[detailed balance with unit sticking on optB88-vdW//rev-vdW-DF2] surface-bound MoO2Cl2 on (10-11)-oriented hexagonal MoSi2 with silicon termination (remark: the same calculation in rev-vdW-DF2 missed its lab check on binding energies): log10 of the desorption rate constant in s⁻¹ (200 °C) = -16.3, log10 of the desorption rate constant in s⁻¹ (300 °C) = -10.3, log10 of the desorption rate constant in s⁻¹ (400 °C) = -6.1
[detailed balance with unit sticking on r2SCAN+rVV10//rev-vdW-DF2] SiF3CH3 on Si-terminated C54-TiSi2(111) (remark: the same calculation in rev-vdW-DF2 missed its lab check on binding energies): log10 of the desorption rate constant in s⁻¹ (200 °C) = 12.8, log10 of the desorption rate constant in s⁻¹ (300 °C) = 13.2, log10 of the desorption rate constant in s⁻¹ (400 °C) = 13.4
[detailed balance with unit sticking on r2SCAN+rVV10//rev-vdW-DF2] AlH3(N(CH3)3) on the (110) surface of tungsten (remark: the same calculation in rev-vdW-DF2 missed its lab check on binding energies): log10 of the desorption rate constant in s⁻¹ (200 °C) = -28.4, log10 of the desorption rate constant in s⁻¹ (300 °C) = -20.4, log10 of the desorption rate constant in s⁻¹ (400 °C) = -14.8
[detailed balance with unit sticking on optB88-vdW//rev-vdW-DF2] Mo(CO)6 on the (321) surface of molybdenum (remark: the same calculation in rev-vdW-DF2 missed its lab check on binding energies; some starts fell apart, so it may be short-lived): log10 of the desorption rate constant in s⁻¹ (200 °C) = -33.5, log10 of the desorption rate constant in s⁻¹ (300 °C) = -24.2, log10 of the desorption rate constant in s⁻¹ (400 °C) = -17.7
[detailed balance with unit sticking on rev-vdW-DF2] cyclic C(CH2CH3)CH2CH2CHCHCH adsorbed on the Ru(0001) surface (remark: this method missed its lab check on binding energies): log10 of the desorption rate constant in s⁻¹ (200 °C) = -8.6, log10 of the desorption rate constant in s⁻¹ (300 °C) = -3.8, log10 of the desorption rate constant in s⁻¹ (400 °C) = -0.5
[detailed balance with unit sticking on rev-vdW-DF2] Zn(C2H5)F adsorbed on Rh(111) (remark: this method missed its lab check on binding energies; some starts fell apart, so it may be short-lived): log10 of the desorption rate constant in s⁻¹ (200 °C) = 2.7, log10 of the desorption rate constant in s⁻¹ (300 °C) = 5.0, log10 of the desorption rate constant in s⁻¹ (400 °C) = 6.5